Calculated properties

| Formula | Space group | Case | Method | Result |
|---|---|---|---|---|
| β-SeO2 | Pmc2_1, #26 | - | HSE | calculated smallest valence-to-conduction band separation at the same k-point 5.45 eV; calculated fundamental gap including spin–orbit effects 5.17 eV |
| luzonite-type InGa3As4 | - | - | r²SCAN | theoretical density 5.37 g cm⁻³; energy relative to competing phases 20 meV per atom; atomization energy per atom 3.22 eV/atom |
| Ag3Nb4O12 | R3, #146 | - | r²SCAN | ΔEf -2.2 eV/atom |
| YPtNbO6 | P-31c, #163 | - | r²SCAN | theoretical density 6.84 g cm⁻³; atomization energy per atom 6.12 eV/atom |
| Tl2CdTe4 | I-4, #82 | - | HSE | calculated electronic band gap 0.7 eV |
| Ag12Ge6OS12 | P1, #1 | hydrogen in an interstitial position | r2SCAN, against HSE06's band edges | EC − ED 0.82 eV; acceptor ionization energy 1.29 eV; depth of the defect's deepest level from the nearer band edge 0.82 eV; H⁺ interstitial formation energy at the top of the valence band (chemical potential from H2 gas) 0.28 eV |
| (111) Cu6Au3Si surface | C2/m, #12 | - | r²SCAN | surface energy σ 1.2 J/m2 |
| Rb2LiInF6 | Fm-3m, #225 | - | r²SCAN | bulk elastic modulus 47 GPa |